the RPA on formation and cohesion (on r²SCAN's orbitals) run on Si2B11P (#36) finished: cohesive energy by the RPA = 5.36 eV per atom, formation energy by the RPA = -0.09 eV per atom
r2SCAN run on Sr2Y2CP2 (#9) finished: density = 4.22 g/cm³, energy above competing phases = 201 meV/atom, cohesive energy = 4.67 eV/atom
r2SCAN run on Co2Rh3Be4 (#139) finished: density = 8.27 g/cm³, energy above competing phases = 42 meV/atom, cohesive energy = 5.01 eV/atom, states at Fermi level = 0.42 per eV per atom
r2SCAN run on SrYO2 (#2) finished: volume = 19.9 Å³/atom
HSE06 run on Te8O17F15 (#2) finished: formation energy = -1.32 eV/atom
r2SCAN run on SrV3NSe4 (#6) (remark: the magnetic order is undecided) finished: largest atomic moment = 1.82 μB, magnetisation = 0.00 T, size of the spin polarisation at Fermi level = 0.00 %
r²SCAN+rVV10 run on ScInSe3 (F222) finished: density = 5.29 g/cm³, energy above competing phases = 53 meV/atom, cohesive energy = 4.27 eV/atom
r2SCAN run on In3B4 (#12) finished: formation energy = 0.05 eV/atom